1. amorphous In-Ga-Zn-O (In:Ga:Zn = 1:1:4), Zn atom (bonded to 4 O; 3.68 Å from the defect) at interstitial H (charge -1; as H on metal; nearest metals Zn at 1.7 Å, In at 1.8 Å, Zn at 2.6 Å, Ga at 3.2 Å and Zn at 3.2 Å): HSE06 on r2SCAN geometries (remark: such values missed their lab check; a learned potential made the glass; usually not the lowest form at this charge) nuclear quadrupole coupling constant C_Q of ⁶⁷Zn 12.7 MHz
2. non-crystalline In-Zn oxide of metal composition In:Zn = 1:3, Zn atom (bonded to 4 O; 3.00 Å from the defect) at an O vacancy holding one H (charge +1; as H on metal; the missing O was bonded to 2 In and 2 Zn; nearest metals Zn at 1.8 Å, In at 2.2 Å, In at 2.4 Å, Zn at 2.6 Å and Zn at 3.0 Å): r²SCAN (remark: such values missed their lab check; a learned potential made the glass) nuclear quadrupole coupling constant C_Q of ⁶⁷Zn 23.1 MHz, electric-field-gradient (EFG) asymmetry η 0.71
3. non-crystalline In-Zn oxide of metal composition In:Zn = 1:1, Zn atom (bonded to 4 O; 3.17 Å from the defect) (the higher in coupling of 2 such) at an O vacancy holding two H (charge +2; as one H on metal and a hydroxyl; the missing O was bonded to 3 In and 1 Zn; nearest metals Zn at 1.9 Å, In at 2.2 Å, In at 2.2 Å, In at 2.7 Å and Zn at 3.3 Å): HSE06 on r2SCAN geometries (remark: such values missed their lab check; a learned potential made the glass; the structure isn't a minimum in HSE06) nuclear quadrupole coupling constant C_Q of ⁶⁷Zn -14.1 MHz
4. non-crystalline In-Zn oxide of metal composition In:Zn = 1:5, Zn atom (bonded to 3 O; to 4 O without the defect; 3.06 Å from the defect) at an O vacancy holding one H (charge -1; as H on metal; the missing O was bonded to 1 In and 3 Zn; nearest metals Zn at 1.8 Å, Zn at 2.2 Å, In at 2.3 Å, Zn at 2.5 Å and Zn at 3.1 Å): r²SCAN (remark: such values missed their lab check; a learned potential made the glass; it may ionize in a larger cell; metals trap two of the electrons, and in HSE06 such forms are almost never as stable as charge +1) nuclear quadrupole coupling constant C_Q of ⁶⁷Zn 43.0 MHz, electric-field-gradient (EFG) asymmetry η 0.70